compound; theory; Be-L bond length (L bound through N) [angstrom]; q(Be) of the central atom, IAO [e]; q_Bader(Be), central atom [e]
gaseous Be(NEt2)2; PBE0-D3(BJ); 1.512; 1.54; 1.69